Simulation summary

At the r²SCAN level, V(Se)^0 (site 2 of 4) in Ta2NbMoSe8 (P-6m2) (pure-element reservoirs, 36-atom supercell) (remark: doubtful: it includes the strain energy of another functional's geometry) shows a defect formation energy of 2.41 eV.
According to HSE06, P(Sb)^0 (next to 2 Al and 2 In) in In3AlP2Sb2 (Amm2) (pure-element reservoirs, 32-atom supercell) has a defect formation energy of -0.21 eV.
According to PBEsol, Sc(Y)^0 (site 1 of 3) in Y5Sc3Sb8 (R-3m) (pure-element reservoirs, 32-atom supercell) has a defect formation energy of 0.36 eV.
According to r²SCAN, N(i)^0 in defect wurtzite HC2N3 (pure-element reservoirs, 48-atom supercell) has a defect formation energy of 7.27 eV.
At the MACE-MPA-0 (machine-learned potential) level, V(Te)^0 (4-fold site) in RhAgTe4 (P2/m) (pure-element reservoirs, 24-atom supercell) shows a defect formation energy of 1.70 eV.
At the r²SCAN+SOC level, a neutral H interstitial in Ti2Pt2Pd (P4/mbm) (30-atom cell, from the pure elements) (remark: doubtful: it includes the strain energy of another functional's geometry) shows a defect formation energy of 0.08 eV.
At the PBEsol level, Mg(Zn)^0 in MgCd2ZnSe4 (P-42m) (pure-element reservoirs, 32-atom supercell) shows a defect formation energy of -1.14 eV.
At the LDA level, Ca(i)^0 in Ca3Mg4 (P6_3/m) (28-site supercell, μ_Mg at the Mg-rich limit) (remark: doubtful: it includes the strain energy of another functional's geometry) shows a defect formation energy of 0.70 eV.
At the r²SCAN level, Mn(As)^0 in RbMnAs (P4/nmm) (pure-element reservoirs, 24-atom supercell) (remark: doubtful: it includes the strain energy of another functional's geometry) shows a defect formation energy of 5.31 eV.
At the PBEsol level, a neutral Cu-on-Sc antisite in CaScCu2Ge2 (P-3m1) (24-atom cell, from the pure elements) shows a defect formation energy of 2.73 eV.
At the HSE06 level, V(S)^0 (next to 2 Mo and 1 W) in a sheet of NbW2Mo2S10 (pure-element reservoirs, 30-atom supercell) (remark: doubtful: it includes the strain energy of another functional's geometry) shows a defect formation energy of 2.90 eV.
According to PBEsol, V(Pu)^0 in plutonium(III) chloride (P6_3/m) (24-site supercell, μ_Cl at the Cl-rich limit) (remark: doubtful) has a defect formation energy of -1.64 eV.
At the PET-OMat-S (machine-learned potential) level, Zn(Cd)^0 (site 3 of 4) in Cd4Zn2Se5Te (P3m1) (pure-element reservoirs, 36-atom supercell) shows a defect formation energy of -0.28 eV.
According to r²SCAN, V(As)^0 (next to 3 Ni) in Ba2NiAuAs2 (P-6m2) (pure-element reservoirs, 24-atom supercell) has a defect formation energy of 2.99 eV.
According to r²SCAN+SOC, Y(i)^0 in Y8Ge3PS4 (R-3m) (pure-element reservoirs, 32-atom supercell) has a defect formation energy of 4.36 eV.
According to SOGGA, Y(Au)^0 (next to 3 Au, 5 Ga and 2 Y) in YAu3Ga2 (P-1) (pure-element reservoirs, 24-atom supercell) (remark: doubtful: it includes the strain energy of another functional's geometry) has a defect formation energy of 0.06 eV.
At the r²SCAN+SOC level, a neutral Pt vacancy (site 3 of 4) in TiPt9Cu2 (P4/mmm) (48-atom cell, from the pure elements) (remark: doubtful: it includes the strain energy of another functional's geometry) shows a defect formation energy of 1.47 eV.
At the PET-MAD-S 1.6 (machine-learned potential) level, V(As)^0 (site 1 of 3) in Ba2Ag6As5 (I4/mmm) (pure-element reservoirs, 26-atom supercell) shows a defect formation energy of 1.01 eV.
According to PET-MAD-S 1.6 (machine-learned potential), Ca(Ga)^0 in BaCaPt2Ga2 (P-3m1) (pure-element reservoirs, 24-atom supercell) (remark: doubtful: it relaxed to a cell whose proportions differ from the given one's by over 8%) has a defect formation energy of 0.82 eV.
At the r²SCAN level, V(Ir)^0 in W2IrCo (P4/mmm) (pure-element reservoirs, 32-atom supercell) shows a defect formation energy of 4.10 eV.
According to r²SCAN, Ag(Pd)^0 (site 2 of 5) in MnPd14Ag (P4/mmm) (pure-element reservoirs, 32-atom supercell) has a defect formation energy of -0.19 eV.
At the r²SCAN level, a neutral Cd-on-Mg antisite (site 4 of 4) in Mg5Cd3S8 (P-4) (32-atom cell, from the pure elements) shows a defect formation energy of 1.74 eV.
At the r²SCAN+D3(BJ)+SOC level, Se(As)^0 in Sc8As3Te3Se (R-3m) (pure-element reservoirs, 30-atom supercell) (remark: doubtful: it includes the strain energy of another functional's geometry) shows a defect formation energy of -0.26 eV.
At the MACE-MPA-0 (machine-learned potential) level, V(Rh)^0 in Rh4Zn2SnSi (P4/mmm) (pure-element reservoirs, 32-atom supercell) shows a defect formation energy of 1.23 eV.
According to r²SCAN+rVV10, a neutral Mn-on-Ca antisite (site 3 of 5) in Ca5MnP4 (Cm) (30-atom cell, from the pure elements) (remark: not the ground state) has a defect formation energy of 2.46 eV.
At the vdW-DF3-opt1 level, Ag(As)^0 in Ca3Ag3As2Sb (P31m) (pure-element reservoirs, 27-atom supercell) (remark: doubtful: it includes the strain energy of another functional's geometry) shows a defect formation energy of 2.56 eV.
At the HSE06 level, Mg(P)^0 (site 1 of 3) in Mg5P8 (C2/m) (26-site supercell, μ_P at the P-rich limit) (remark: doubtful: it includes the strain energy of another functional's geometry) shows a defect formation energy of 4.40 eV.
According to r²SCAN, a neutral Sc-on-In antisite in ScPd5In2 (I4/mmm) (32-atom cell, from the pure elements) has a defect formation energy of -1.13 eV.
According to PBEsol, a neutral Mg-on-Rh antisite in Mg2RhAl3 (P63/mmc) (36-atom cell, from the pure elements) has a defect formation energy of 2.83 eV.
According to r²SCAN+D3(BJ)-ATM, a neutral Hf vacancy in HfTaVC2 (R3m) (35-atom cell, from the pure elements) has a defect formation energy of 5.43 eV.
According to HSE06, a neutral In vacancy (site 2 of 4) in In6NAs5 (Cm) (36-atom cell, from the pure elements) (remark: doubtful: it includes the strain energy of another functional's geometry) has a defect formation energy of 3.77 eV.
According to r²SCAN+rVV10, Sn(Se)^0 (site 2 of 2) in CdSn5Se6 (C2/m) (pure-element reservoirs, 36-atom supercell) has a defect formation energy of 1.75 eV.